4H-CSi, Siᵢ defect, 4H polytype, charge +3, spin 1/2, about C3v symmetry, nucleus: C with 4 Si at 1.88 to 1.90 Å, 4.47 Å from the atom with the most spin | DFT-HSE06 (remark: this charge is never the stable one) | ¹³C isotropic hyperfine parameter a_iso: 5.86 MHz | ¹³C anisotropic hyperfine parameter b (A∥ = a + 2b): 0.33 MHz | integrated spin magnetization in the atom's Voronoi volume: 0.002 electrons | atomic s spin population ρs (PAW sphere): 0.001 electrons
diamond (C), Cl_C defect, charge -2, spin 1/2, about Cs symmetry, nucleus: C with 4 C at 1.48 to 1.56 Å, 1.48 Å from the atom with the most spin, mean of 2 alike | PBEsol on HSE06 geometries | ¹³C isotropic hyperfine parameter a_iso: -13.7 MHz | ¹³C anisotropic hyperfine parameter b (A∥ = a + 2b): 0.88 MHz | integrated spin magnetization in the atom's Voronoi volume: 0.005 electrons